Calculated properties

## amorphous In-Ga-Zn oxide (In:Ga:Zn = 5:1:3), O atom (bonded to 1 In, 1 Ga and 2 Zn at 1.85 to 2.17 Å) (the lower in coupling of 2 such), defect-free, quenched sample 5
r2SCAN with semicore states results
remark: such values missed their lab check; a learned potential made the glass
C_Q(¹⁷O): -2.72 MHz

## amorphous In-Ga-Zn oxide (In:Ga:Zn = 1:1:4), O atom (bonded to 4 Zn; 3.11 Å from the defect) at an O vacancy with one H 3.4 Å away (charge -1; as H on metal; the missing O was bonded to 1 Ga and 2 Zn; the metals nearest to the vacant site are Zn at 1.6 Å, Zn at 1.7 Å, Zn at 2.1 Å, Zn at 2.2 Å and Zn at 3.3 Å)
HSE06 on r2SCAN geometries results
remark: such values missed their lab check; a learned potential made the glass; it may ionize in a larger cell; metals trap two of the electrons, and in HSE06 such forms are almost never as stable as charge +1; includes a lasting rearrangement of the glass
C_Q(¹⁷O): 3.42 MHz

## amorphous In-Ga-Zn oxide (In:Ga:Zn = 5:1:6), O atom (bonded to 1 In and 3 Zn; 3.63 Å from the defect) at interstitial H (charge -1; as a hydroxyl; nearest metals Zn at 2.5 Å, Zn at 2.6 Å, Ga at 2.7 Å, In at 2.7 Å and In at 2.8 Å)
HSE06 on r2SCAN geometries results
remark: such values missed their lab check; a learned potential made the glass; it may ionize in a larger cell; metals trap two of the electrons, and in HSE06 such forms are almost never as stable as charge +1; includes a lasting rearrangement of the glass
C_Q(¹⁷O): 3.22 MHz

## amorphous Ga-Zn-O with Ga:Zn = 2:1, O atom (bonded to 3 Ga; 2.88 Å from the defect) at an O vacancy holding one H (charge -1; as H on metal; the missing O was bonded to 3 Ga; nearest metals Ga at 1.6 Å, Ga at 1.7 Å, Ga at 2.2 Å, Zn at 3.3 Å and Ga at 3.5 Å)
r2SCAN meta-GGA results
remark: such values missed their lab check; a learned potential made the glass; metals trap two of the electrons
C_Q(¹⁷O): 5.38 MHz
electric field gradient asymmetry parameter: 0.72

## amorphous Ga-Zn-O with Ga:Zn = 1:5, O atom (bonded to 4 Zn; 3.64 Å from the defect) at an O vacancy (charge +2; the missing O was bonded to 1 Ga and 2 Zn; nearest metals Ga at 2.4 Å, Zn at 2.7 Å, Zn at 2.7 Å, Zn at 2.7 Å and Zn at 2.8 Å)
LAK on r2SCAN geometries results
remark: such values missed their lab check; a learned potential made the glass
C_Q(¹⁷O): -1.42 MHz

## amorphous In-Ga-O with In:Ga = 1:2, O atom (bonded to 2 In and 1 Ga; 3.34 Å from the defect) at interstitial H (charge -1; as a hydroxyl; nearest metals Ga at 2.5 Å, Ga at 2.6 Å, In at 2.6 Å, Ga at 2.8 Å and In at 2.8 Å)
HSE06 on r2SCAN geometries results
remark: such values missed their lab check; a learned potential made the glass; metals trap two of the electrons, and in HSE06 such forms are almost never as stable as charge +1; includes a lasting rearrangement of the glass
C_Q(¹⁷O): 5.48 MHz

## amorphous In-Ga-O with In:Ga = 1:5, O atom (bonded to 3 Ga; 2.97 Å from the defect) at an O vacancy with one H 2.8 Å away (charge -1; as H on metal; the missing O was bonded to 3 Ga; the metals nearest to the vacant site are Ga at 1.5 Å, Ga at 1.7 Å, Ga at 2.2 Å, Ga at 3.2 Å and Ga at 3.3 Å)
HSE06 on r2SCAN geometries results
remark: such values missed their lab check; a learned potential made the glass; metals trap two of the electrons, and in HSE06 such forms are almost never as stable as charge +1
C_Q(¹⁷O): 4.87 MHz

## amorphous In-Zn-O with In:Zn = 1:5, O atom (bonded to 3 In and 1 Zn; 2.78 Å from the defect) at an O vacancy holding one H (charge +1; as H on metal; the missing O was bonded to 2 In and 2 Zn; nearest metals Zn at 2.0 Å, In at 2.2 Å, Zn at 2.3 Å, In at 2.4 Å and In at 2.8 Å)
LAK on r2SCAN geometries results
remark: such values missed their lab check; a learned potential made the glass
C_Q(¹⁷O): -2.01 MHz

## amorphous Ga-Zn-O with Ga:Zn = 1:1, O atom (bonded to 1 Ga and 2 Zn; 2.96 Å from the defect) at an O vacancy with one H 2.2 Å away (charge -1; as H on metal; the missing O was bonded to 1 Ga and 3 Zn; the metals nearest to the vacant site are Zn at 1.5 Å, Zn at 1.9 Å, Zn at 2.1 Å, Ga at 2.3 Å and Ga at 3.4 Å)
r2SCAN meta-GGA results
remark: such values missed their lab check; a learned potential made the glass; the structure isn't a minimum in HSE06; metals trap two of the electrons
C_Q(¹⁷O): 4.82 MHz
electric field gradient asymmetry parameter: 0.26

## a-InGaZnO (In:Ga:Zn = 1:1:2), O atom (bonded to 1 Ga and 3 Zn; 3.00 Å from the defect) at an O vacancy with one H 3.1 Å away (charge -1; as H on metal; the missing O was bonded to 1 In, 1 Ga and 2 Zn; the metals nearest to the vacant site are In at 1.7 Å, In at 2.1 Å, Zn at 2.2 Å, Ga at 2.7 Å and Zn at 3.2 Å)
r2SCAN meta-GGA results
remark: such values missed their lab check; a learned potential made the glass; metals trap two of the electrons, and in HSE06 such forms are almost never as stable as charge +1; includes a lasting rearrangement of the glass
C_Q(¹⁷O): 1.98 MHz
electric field gradient asymmetry parameter: 0.57

## amorphous In-Ga-Zn oxide (In:Ga:Zn = 1:3:2), O atom (bonded to 1 In and 2 Ga; 2.71 Å from the defect) at an O vacancy (charge 0; the missing O was bonded to 2 In, 1 Ga and 1 Zn; nearest metals In at 1.8 Å, Zn at 1.9 Å, In at 2.3 Å, Zn at 3.2 Å and Ga at 3.2 Å)
LAK on r2SCAN geometries results
remark: such values missed their lab check; a learned potential made the glass; includes a lasting rearrangement of the glass
C_Q(¹⁷O): 4.23 MHz

## amorphous In-Zn-O with In:Zn = 5:1, O atom (bonded to 2 In and 2 Zn; 2.82 Å from the defect) at an O vacancy (charge 0; the missing O was bonded to 3 In and 1 Zn; nearest metals In at 2.1 Å, Zn at 2.1 Å, In at 2.1 Å, In at 2.4 Å and In at 3.8 Å)
HSE06 on r2SCAN geometries results
remark: such values missed their lab check; a learned potential made the glass; it may ionize in a larger cell
C_Q(¹⁷O): 3.86 MHz